Computed values

## Ge<sub>4</sub>SeS<sub>3</sub> (P-1), Sb<sub>S</sub> center, ordered alloy, Wyckoff position 2i, coordinated by 3 Ge at an average distance of 2.44 Å
HSE06 results
remark: this charge state isn't settled
distance from the Sb atom to its nearest neighbour, Se (charge +3): 2.62 Å
displacement of the Sb atom from the lattice site (charge +3): 0.75 Å
distance from the Sb atom to its nearest neighbour, Se (charge +2): 2.66 Å
displacement of the Sb atom from the lattice site (charge +2): 0.60 Å